First-principles data

At the r2SCAN on HSE06 geometries level, Al at the Ga position neighboring Be at the Ga position in wurtzite GaN (P63mc) (charge 0, spin 1/2, about Cs symmetry, nucleus: Ga with 4 N at 1.94 to 1.95 Å, 4.36 Å from the atom with the most spin, mean of 2 alike) shows a ⁶⁹Ga quadrupole coupling constant of 2.18 MHz and a Voronoi atomic spin population ρ of 0.001 electrons. According to TASK, interstitial O near the Al2O3/Al0.25Ga0.75N(0001) interface (0.5 Å into the Al0.25Ga0.75N from interface 1, the Ga face, (0001), of Al0.25Ga0.75N against Al2O3, bonded to 1 Al + 3 Ga at charge +2, bonded to 1 Al + 2 Ga at charge -2) (remark: one site in one model; includes a wider rearrangement of the stack; the defect moves or rebonds away from this site; the same calculation in HSE06 missed its lab check) has a (+2/+1) charge transition level above the VBM of Al0.25Ga0.75N of 0.59 eV and a (+1/0) charge transition level above the VBM of Al0.25Ga0.75N of 0.65 eV. At the harmonic transition-state theory on optB88-vdW//rev-vdW-DF2 level, the reaction Cu(Cp)* + O* → Cu(cyclo[CCHCHCHCH])* + OH* on Cu(111) (remark: the same calculation in rev-vdW-DF2 missed its lab check on barriers) shows a log10 of the forward rate constant in site⁻¹ s⁻¹ at 200 °C and unit coverages of 2.8, a log10 of the forward rate constant in site⁻¹ s⁻¹ at 300 °C and unit coverages of 4.5 and a log10 of the forward rate constant in site⁻¹ s⁻¹ at 400 °C and unit coverages of 5.7. At the LAK on r2SCAN geometries level, an O atom (bonded to 4 In; 3.68 Å from the defect) at an O vacancy holding one H (charge +1; as H on metal; the missing O was bonded to 2 In and 1 Zn; nearest metals Zn at 1.8 Å, In at 2.1 Å, In at 2.6 Å, In at 3.7 Å and Zn at 3.8 Å) in amorphous In-Zn mixed oxide with a molar In-to-Zn ratio of 2:1 (remark: such values missed their lab check; a learned potential made the glass; includes a lasting rearrangement of the glass; the sign means little, as η is near 1) shows an electric quadrupole coupling constant C_Q of the O-17 nucleus of 1.89 MHz. According to HSE06-D3(BJ)//r2SCAN+rVV10, the etch step (*Ge)(*Si)Si(OH)2 + H2O(g) + H2O(g) → (*Ge)Si(OH)3 + *SiH + H2O(g) (H2O breaking the Si-Si back bond, with a second H2O as the proton's relay; once the site has reacted with 1 H2O) on H/Si0.5Ge0.5(100)-(2×1) at a coverage of one H on each dimer atom (the Si whose 2.36 Å bond is severed, initially bonded to O (1.64, 1.65 Å), Si (2.36 Å) and Ge (2.41 Å), simulation cell of 1.22 nm²) (remark: r2SCAN+rVV10 missed its lab check on barriers; a lower path may exist; one random arrangement of the alloy; other bonds change too; the relay never takes the proton) has a forward barrier from the adsorbed state of 1.49 eV, an E(TS) − E(separated reactants) of 0.49 eV, a reverse activation energy relative to the adsorbed products of 2.46 eV and a max(E_later − E_earlier) over all pairs of states on the reaction pathway, desorption included of 1.49 eV. At the RPBE//rev-vdW-DF2 level, the surface step RhCl(PF3)2* + B* → Rh(PF3)2* + BCl* on the (100) face of rhodium (remark: this method puts whole depositions too far uphill; a bond is so stretched that an adsorbate may be little more than its pieces; a ligand is bound by another atom than usual) shows a reaction energy E_rxn, non-interacting separate adsorbates of 0.40 eV. According to r²SCAN, phosphorus interstitial in amorphous Cu50Zr50 (geometry-optimized from the largest cavities, site average) (remark: not checked against measurements; a learned potential made the glass) has a solution energy relative to bulk P of -2.49 eV. According to PBEsol, Au_i migration in rutile GeO2 (P42/mnm) (path: the lowest for long-range travel along one line, charge +3) (remark: not checked against measurements) has a barrier height for migration of 0.81 eV, a ΔVm (> 0 if the migration barrier rises under compression) of 2.5 Å3, a strain derivative of the migration barrier for biaxial strain in the (001) plane (tensile positive) of -315 meV/% and a strain derivative of the migration barrier for uniaxial stress along [100] (tensile strain positive) of -78 meV/%.